{"formula": "Ag1 Bi1 F6 Rb2", "sg": "No. 225", "case": "on the lattice of Rb2AgYF6", "xc": "DD-r²SCANH", "calculated minimum vertical band gap [eV]": 6.746, "median of the optical transition energies [eV]": 14.33}
{"formula": "SnPt3S8", "sg": "C2/m", "case": "+2.4% biaxial strain in the (100) plane", "xc": "r²SCAN+rVV10", "lattice parameter along the a axis [Å]": 21.64, "unit-cell parameter b [Å]": 3.664, "c [Å]": 6.337, "calculated density [g/cc]": 6.635, "avg. NN distance rNN [Å]": 2.425, "min. Pt–1NN distance [Å]": 2.405}
{"formula": "Cd2HgZn2Se5", "sg": "R3m", "xc": "AK13", "hole effective mass (harmonic mean over directions) [mₑ]": 0.437}
{"formula": "In4 Li3 Mg1", "sg": "No. 115", "xc": "r²SCAN", "density of electronic states g(E) within roughly 0.2 eV on either side of the Fermi level [states/eV per atom]": 0.332}